First-principles data

At the transition-state theory with Eckart tunneling on ωB97M-V//ωB97X-D3(BJ) level, the gas-phase reaction of the precursor Pt(CH3)2(cod) with the co-reactant N2H4, giving Pt(CH3)2(NH2)2(cod) by oxidative addition (cod: 1,5-cyclooctadiene) (remark: this method missed its lab check on rates; spin-contaminated; may be far slower at low pressure) shows a log10 of the reaction probability per collision (100 °C, high-pressure limit) of -43.0, a log10 of the reaction probability per collision (200 °C, high-pressure limit) of -35.0, a log10 of the reaction probability per collision (300 °C, high-pressure limit) of -29.7 and a log10 of the reaction probability per collision (400 °C, high-pressure limit) of -25.9.
According to transition-state theory with Eckart tunneling on ωB97M-V//ωB97X-D3(BJ), the vapor-phase ligand metathesis of SiHCl(CH3)2 with BH3 giving SiH2ClCH3 and BH2CH3 (remark: not checked against measurements) has a log10 of the reaction probability per collision (100 °C, high-pressure limit) of -12.8, a log10 of the reaction probability per collision (200 °C, high-pressure limit) of -11.2, a log10 of the reaction probability per collision (300 °C, high-pressure limit) of -10.2 and a log10 of the reaction probability per collision (400 °C, high-pressure limit) of -9.4.
According to transition-state theory with Eckart tunneling on ωB97M-V//ωB97X-D3(BJ), the gas-phase abstraction Sc(MeCp)3 + OH → Sc(cyclo[C(CH2)CHCHCHCH])(MeCp)2 + H2O (remark: not checked against measurements; in ωB97M-V at 300 °C it's limited by collisions, so only an upper bound; overstated, as the saddle lies below the reactants) has a log10 of the reaction probability per collision (100 °C, high-pressure limit) of 0.0, a log10 of the reaction probability per collision (200 °C, high-pressure limit) of 0.0, a log10 of the reaction probability per collision (300 °C, high-pressure limit) of 0.0 and a log10 of the reaction probability per collision (400 °C, high-pressure limit) of 0.0.
According to transition-state theory with Eckart tunneling on ωB97M-V//ωB97X-D3(BJ), TiF4 + CH3SH → Ti(CH3S)F3 + HF (gas-phase protonolysis) (remark: this method missed its lab check on rates) has a log10 of the reaction probability per collision (100 °C, high-pressure limit) of -15.4, a log10 of the reaction probability per collision (200 °C, high-pressure limit) of -13.1, a log10 of the reaction probability per collision (300 °C, high-pressure limit) of -11.6 and a log10 of the reaction probability per collision (400 °C, high-pressure limit) of -10.5.
At the transition-state theory with Eckart tunneling on ωB97M-V//ωB97X-D3(BJ) level, Cu(Me-amd)(g) + CH3(g) → Cu(CH3NC(CH3)NCH2)(g) + CH4(g) (Me-amd: N,N'-dimethylacetamidinate) (remark: not checked against measurements; overstated, as the saddle lies below the reactants) shows a log10 of the reaction probability per collision (100 °C, high-pressure limit) of -1.9, a log10 of the reaction probability per collision (200 °C, high-pressure limit) of -2.5, a log10 of the reaction probability per collision (300 °C, high-pressure limit) of -2.9 and a log10 of the reaction probability per collision (400 °C, high-pressure limit) of -3.1.
At the transition-state theory with Eckart tunneling on ωB97M-V//ωB97X-D3(BJ) level, the vapor-phase ligand metathesis of SiBr4 with In(CH3)3 giving SiBr3CH3 and In(CH3)2Br (remark: not checked against measurements) shows a log10 of the reaction probability per collision (100 °C, high-pressure limit) of -19.6, a log10 of the reaction probability per collision (200 °C, high-pressure limit) of -16.8, a log10 of the reaction probability per collision (300 °C, high-pressure limit) of -14.9 and a log10 of the reaction probability per collision (400 °C, high-pressure limit) of -13.6.
At the transition-state theory with Eckart tunneling on ωB97M-V//ωB97X-D3(BJ) level, the gas-phase abstraction reaction of F atoms with Al(CH3)2Cl to give Al(CH2)(CH3)Cl and HF (remark: in ωB97M-V at 300 °C it's limited by collisions, so only an upper bound; overstated, as the saddle lies below the reactants; the pair may be trapped as a complex) shows a log10 of the reaction probability per collision (100 °C, high-pressure limit) of 0.0, a log10 of the reaction probability per collision (200 °C, high-pressure limit) of 0.0, a log10 of the reaction probability per collision (300 °C, high-pressure limit) of 0.0 and a log10 of the reaction probability per collision (400 °C, high-pressure limit) of 0.0.
At the transition-state theory with Eckart tunneling on ωB97M-V//ωB97X-D3(BJ) level, SiCl(CH3)3 + PH3 → CH3SiCl(CH3)PH2 + CH4 (gas-phase protonolysis) (remark: this method missed its lab check on rates) shows a log10 of the reaction probability per collision (100 °C, high-pressure limit) of -43.2, a log10 of the reaction probability per collision (200 °C, high-pressure limit) of -35.0, a log10 of the reaction probability per collision (300 °C, high-pressure limit) of -29.7 and a log10 of the reaction probability per collision (400 °C, high-pressure limit) of -25.9.
At the transition-state theory with Eckart tunneling on ωB97M-V//ωB97X-D3(BJ) level, the formation of CoH(SiH2Cl)Cl(PF3)3 from CoH(PF3)3 and SiH2Cl2 by gas-phase oxidative addition (remark: this method missed its lab check on rates; overstated, as the saddle lies below the reactants; may be far slower at low pressure) shows a log10 of the reaction probability per collision (100 °C, high-pressure limit) of -5.9, a log10 of the reaction probability per collision (200 °C, high-pressure limit) of -6.1, a log10 of the reaction probability per collision (300 °C, high-pressure limit) of -6.2 and a log10 of the reaction probability per collision (400 °C, high-pressure limit) of -6.3.
At the transition-state theory with Eckart tunneling on ωB97M-V//ωB97X-D3(BJ) level, the gas-phase reaction Hf(CH3O)3Cp + Si(OH)(CH3)(OSiH3)2 → Hf(OSi(CH3)(OSiH3)2)(CH3O)2Cp + CH3OH (second reactant: a molecular model of a silanol beside a methyl; surface modeled: a low-k organosilicate) (remark: not checked against measurements; overstated, as the saddle lies below the reactants) shows a log10 of the reaction probability per collision (100 °C, high-pressure limit) of -2.5.
At the transition-state theory with Eckart tunneling on ωB97M-V//ωB97X-D3(BJ) level, the gas-phase silylation Ru(C2H5)Cp(CO)2 + SiH2Cl2 → Ru(SiHCl2)Cp(CO)2 + C2H6 (remark: not checked against measurements; part of the path wasn't followed, so the barrier may be higher; a lower saddle may exist) shows a log10 of the reaction probability per collision (100 °C, high-pressure limit) of -28.4, a log10 of the reaction probability per collision (200 °C, high-pressure limit) of -23.7, a log10 of the reaction probability per collision (300 °C, high-pressure limit) of -20.6 and a log10 of the reaction probability per collision (400 °C, high-pressure limit) of -18.5.
According to transition-state theory with Eckart tunneling on ωB97M-V//ωB97X-D3(BJ), the protolytic cleavage of a ligand from PtCl2(CO)2 by CH3C(O)OH yielding Pt(CH3C(O)O)Cl(CO)2 and HCl in the gas phase (remark: this method missed its lab check on rates) has a log10 of the reaction probability per collision (100 °C, high-pressure limit) of -10.4, a log10 of the reaction probability per collision (200 °C, high-pressure limit) of -9.5, a log10 of the reaction probability per collision (300 °C, high-pressure limit) of -8.9 and a log10 of the reaction probability per collision (400 °C, high-pressure limit) of -8.5.
According to transition-state theory with Eckart tunneling on ωB97M-V//ωB97X-D3(BJ), the gas-phase addition VOCl3 + SiH2Cl2 → V(SiH2ClO)Cl4 (remark: not checked against measurements; may be far slower at low pressure) has a log10 of the reaction probability per collision (100 °C, high-pressure limit) of -23.3, a log10 of the reaction probability per collision (200 °C, high-pressure limit) of -19.6, a log10 of the reaction probability per collision (300 °C, high-pressure limit) of -17.1 and a log10 of the reaction probability per collision (400 °C, high-pressure limit) of -15.4.
According to transition-state theory with Eckart tunneling on ωB97M-V//ωB97X-D3(BJ), the gas-phase protolysis RhCl3 + CH3C(O)OH → Rh(CH3C(O)O)Cl2 + HCl (remark: this method missed its lab check on rates; a ground state's spin is unsure; needs a change of spin, so may be far slower; overstated, as the saddle lies below the reactants) has a log10 of the reaction probability per collision (100 °C, singlet path, high-pressure limit) of -1.1, a log10 of the reaction probability per collision (200 °C, singlet path, high-pressure limit) of -2.1, a log10 of the reaction probability per collision (300 °C, singlet path, high-pressure limit) of -2.7 and a log10 of the reaction probability per collision (400 °C, singlet path, high-pressure limit) of -3.1.
At the transition-state theory with Eckart tunneling on ωB97M-V//ωB97X-D3(BJ) level, the formation of IrH2(CH3O)(PF3)3 from IrH(PF3)3 and CH3OH by gas-phase oxidative addition (remark: this method missed its lab check on rates; in ωB97M-V at 300 °C it's limited by the product's own Gibbs energy, so only an upper bound; a species has a lower, rearranged form; needs a change of spin, so may be far slower; may be far slower at low pressure; a path in another spin may be far faster; strong spin-orbit coupling is left out; a species is a high-lying triplet, not what would really form) shows a log10 of the reaction probability per collision (100 °C, singlet path, high-pressure limit) of -41.3, a log10 of the reaction probability per collision (200 °C, singlet path, high-pressure limit) of -33.5, a log10 of the reaction probability per collision (300 °C, singlet path, high-pressure limit) of -28.4 and a log10 of the reaction probability per collision (400 °C, singlet path, high-pressure limit) of -24.7.
According to transition-state theory with Eckart tunneling on ωB97M-V//ωB97X-D3(BJ), the vapor-phase ligand metathesis of BH(CH3)2 with SiH4 giving BH2CH3 and SiH3CH3 (remark: not checked against measurements) has a log10 of the reaction probability per collision (100 °C, high-pressure limit) of -18.7, a log10 of the reaction probability per collision (200 °C, high-pressure limit) of -15.8, a log10 of the reaction probability per collision (300 °C, high-pressure limit) of -13.8 and a log10 of the reaction probability per collision (400 °C, high-pressure limit) of -12.5.
At the transition-state theory with Eckart tunneling on ωB97M-V//ωB97X-D3(BJ) level, the gas-phase oxidative addition RuCl2(CO)2 + N2H4 → Ru(NH2)2Cl2(CO)2 (remark: this method missed its lab check on rates; spin-contaminated; may be far slower at low pressure; the pair may be trapped as a complex) shows a log10 of the reaction probability per collision (100 °C, high-pressure limit) of -11.2, a log10 of the reaction probability per collision (200 °C, high-pressure limit) of -10.0, a log10 of the reaction probability per collision (300 °C, high-pressure limit) of -9.1 and a log10 of the reaction probability per collision (400 °C, high-pressure limit) of -8.4.
According to transition-state theory with Eckart tunneling on ωB97M-V//ωB97X-D3(BJ), the oxo-transfer reaction MoBr4 + N2O → MoOBr4 + N2 in the gas phase (remark: this method missed its lab check on rates; spin-contaminated; needs a change of spin, so may be far slower; a path in another spin may be far faster; a far lower saddle may exist) has a log10 of the reaction probability per collision (100 °C, singlet path, high-pressure limit) of -24.8, a log10 of the reaction probability per collision (200 °C, singlet path, high-pressure limit) of -20.4, a log10 of the reaction probability per collision (300 °C, singlet path, high-pressure limit) of -17.5 and a log10 of the reaction probability per collision (400 °C, singlet path, high-pressure limit) of -15.5.
According to transition-state theory with Eckart tunneling on ωB97M-V//ωB97X-D3(BJ), the gas-phase ligand exchange Ti(CH3)Cl3 + SiH2Cl2 → TiHCl3 + SiHCl2CH3 (remark: not checked against measurements) has a log10 of the reaction probability per collision (100 °C, high-pressure limit) of -22.7, a log10 of the reaction probability per collision (200 °C, high-pressure limit) of -19.3, a log10 of the reaction probability per collision (300 °C, high-pressure limit) of -17.1 and a log10 of the reaction probability per collision (400 °C, high-pressure limit) of -15.6.
According to transition-state theory with Eckart tunneling on ωB97M-V//ωB97X-D3(BJ), the gas-phase protolysis Ti(CH3)2Cp2 + HCOOH → Ti(HCOO)(CH3)Cp2 + CH4 (remark: this method missed its lab check on rates) has a log10 of the reaction probability per collision (100 °C, high-pressure limit) of -11.2, a log10 of the reaction probability per collision (200 °C, high-pressure limit) of -10.2, a log10 of the reaction probability per collision (300 °C, high-pressure limit) of -9.4 and a log10 of the reaction probability per collision (400 °C, high-pressure limit) of -8.9.
According to transition-state theory with Eckart tunneling on ωB97M-V//ωB97X-D3(BJ), the formation of RuH(CH3O)Cl2(CO)2 from RuCl2(CO)2 and CH3OH by gas-phase oxidative addition (remark: this method missed its lab check on rates; may be far slower at low pressure; the pair may be trapped as a complex) has a log10 of the reaction probability per collision (100 °C, high-pressure limit) of -23.0, a log10 of the reaction probability per collision (200 °C, high-pressure limit) of -19.3, a log10 of the reaction probability per collision (300 °C, high-pressure limit) of -16.8 and a log10 of the reaction probability per collision (400 °C, high-pressure limit) of -15.0.
According to transition-state theory with Eckart tunneling on ωB97M-V//ωB97X-D3(BJ), Al(CH3)2Cl + CF3 → Al(CH2)(CH3)Cl + CHF3 (abstraction, gas phase) has a log10 of the reaction probability per collision (100 °C, high-pressure limit) of -9.0, a log10 of the reaction probability per collision (200 °C, high-pressure limit) of -8.4, a log10 of the reaction probability per collision (300 °C, high-pressure limit) of -7.9 and a log10 of the reaction probability per collision (400 °C, high-pressure limit) of -7.5.
At the transition-state theory with Eckart tunneling on ωB97M-V//ωB97X-D3(BJ) level, the gas-phase ligand exchange AlH(CH3)2 + Si(CH3)3(N(CH3)2) → AlH(N(CH3)2)(CH3) + Si(CH3)4 (remark: not checked against measurements) shows a log10 of the reaction probability per collision (100 °C, high-pressure limit) of -16.8, a log10 of the reaction probability per collision (200 °C, high-pressure limit) of -15.0, a log10 of the reaction probability per collision (300 °C, high-pressure limit) of -13.7 and a log10 of the reaction probability per collision (400 °C, high-pressure limit) of -12.8.